Calculated properties

Task: estimate the r²SCAN+rVV10 result for Zr$_3$GeO$_8$ (I-42m).
Answer: largest acousto-optic figure of merit for longitudinal sound 0.82 10⁻¹⁵ s³/kg, largest Brillouin figure n⁷p²/ρv 24.0 10⁻⁹ m² s/kg, change of the mean refractive index with pressure -0.48 10⁻³ per GPa and largest stress-optic coefficient 4.07 per TPa

Q: What does DFT-r2SCAN give for the (110) surface of Li2In5 (P4/mbm)?
A: The surface energy is 0.5 J/m2.